Simulation summary

Crystal	Case	Functional	Remark	¹⁷O quadrupole coupling C_Q (eQV_zz/h) [MHz]	ηQ
a-InGaZnO4 obtained at a quenching rate of 270 K ps⁻¹	O atom (bonded to 3 In and 1 Ga; 3.27 Å from the defect) at interstitial H (charge +1; as a hydroxyl; nearest metals Zn at 2.6 Å, Ga at 2.7 Å, In at 2.7 Å, Zn at 2.7 Å and Zn at 2.8 Å)	r²SCAN	such values missed their lab check; a learned potential made the glass	2.34	0.50